Calculated properties

With DFT-HSE06, we obtain for the (100) face of K2NiZr2F12·6H2O (space group P21/c, No. 14) (F-terminated, with H beneath, from the bulk band edges) an IP of 7.9 eV.
Calculations on the (100) face of YCuSe2 (space group C2/m, No. 12) (Cu-terminated, with Se beneath, from the bulk band edges) with DFT-HSE06 yield an IP of 5.6 eV.
Calculations on the (102) surface of BiCuS2 (space group Pnma) (ending in S over 2 Cu, from the bulk band edges) with DFT-HSE06 yield an IP of 5.4 eV.
With DFT-HSE06, we obtain for the (001) face of CsBrF (space group I4/mmm, No. 139) (F-terminated, with Cs beneath, from the bulk band edges) an IP of 6.2 eV.
Calculations on the (010) surface of Na2MgCl4 (space group Pbam) (ending in Na over Cl, from the bulk band edges) with DFT-r2SCAN yield an IP of 7.7 eV.
With DFT-r2SCAN, we obtain for the (10-10) face of 4H-ZnS (space group P63mc, No. 186) (terminated by a half-occupied layer of Zn2S2, with ZnS beneath, from the bulk band edges) an IP of 6.4 eV. Experiment gives ZnS (phase not stated) an ionisation energy of 7.5 eV (photothreshold).
With DFT-HSE06, we obtain for the (110) face of Ba6Fe8S15 (space group I4/m, No. 87) (terminated by a half-occupied layer of Ba2S, with S beneath, from the bulk band edges) an IP of 3.9 eV.
Calculations on the (210) surface of Ga3AlP4 (space group P-43m) (ending in half a plane of GaAl over 2 P, from the bulk band edges) with DFT-r2SCAN yield an IP of 5.5 eV.
With r2SCAN+rVV10, we obtain for the (100) face of β-PtI2 (space group P21/c, No. 14) (I-terminated, with Pt, I and I beneath, from the bulk band edges) an IP of 5.7 eV.
With DFT-HSE06, we obtain for the (110) face of LiCa2C3H (space group P4/mbm, No. 127) (terminated by a half-occupied layer of Li2H2, with Ca beneath, from the bulk band edges) an IP of 2.0 eV.
With r2SCAN+rVV10, we obtain for the (110) face of Ba5SiO4Br6 (space group C2/c, No. 15) (terminated by a half-occupied layer of Br, with Br and Ba beneath, from the bulk band edges) an IP of 6.2 eV.
With DFT-r2SCAN, we obtain for the (010) face of KCN (space group Pmmn, No. 59) (KCN-terminated, with KCN beneath, from the bulk band edges) an IP of 6.5 eV.
Calculations on the (010) face of Ba4MnTaO8 (space group Cmmm, No. 65) (Ba2O2-terminated, with MnTaO4 beneath, from the bulk band edges) with r2SCAN+U yield an IP of 2.2 eV.
Calculations on the (011) face of Li2Sn(OH)6 (space group P21/c, No. 14) (terminated by a half-occupied layer of H, with Li beneath, from the bulk band edges) with DFT-HSE06 yield an IP of 7.4 eV.
With DFT-r2SCAN, we obtain for the (011) face of GaAsO4 (space group C2221, No. 20) (terminated by a half-occupied layer of O, with O beneath, from the bulk band edges) an IP of 9.5 eV.
Calculations on the (100) surface of Sr2CoGe2O7 (space group P-421m) (ending in O over Sr, from the bulk band edges) with r2SCAN+U yield an IP of 6.0 eV.
Calculations on the (0001) face of ilmenite-type CuVO3 (space group R-3, No. 148) (Cu-terminated, with 3 O beneath, from the bulk band edges) with DFT-r2SCAN yield an IP of 4.8 eV.
With DFT-r2SCAN, we obtain for the (001) face of Ba2CrO5 (space group C2/m, No. 12) (O-terminated, with CrO beneath, from the bulk band edges) an IP of 5.5 eV.
With DFT-r2SCAN, we obtain for the (100) face of CuAuF4 (space group P-1, No. 2) (terminated by a half-occupied layer of Cu, with F beneath, from the bulk band edges) an IP of 6.9 eV.
With DFT-HSE06, we obtain for the (100) surface of Al2SeS2 (space group I41md) (ending in Al over half a plane of S and Al2Se2S2, from the bulk band edges) an IP of 6.6 eV.
Calculations on the (010) face of BaAu2GeS4 (space group C2221, No. 20) (Ba-terminated, with 2 S beneath, from the bulk band edges) with DFT-HSE06 yield an IP of 3.6 eV.
Calculations on the (001) face of BaAu2GeSe4 (space group I222, No. 23) (AuSe2-terminated, with BaGe beneath, from the bulk band edges) with DFT-HSE06 yield an IP of 5.1 eV.
Calculations on the (102) face of KSmF4 (space group Pnma, No. 62) (F-terminated, with KF beneath, from the bulk band edges) with DFT-HSE06 (remark: 4f levels left out) yield an IP of 9.0 eV.
Calculations on the (101) face of Cu2InAlSe4 (space group I-4, No. 82) (Se-terminated, with In, Se and Al beneath, from the bulk band edges) with DFT-r2SCAN yield an IP of 5.2 eV.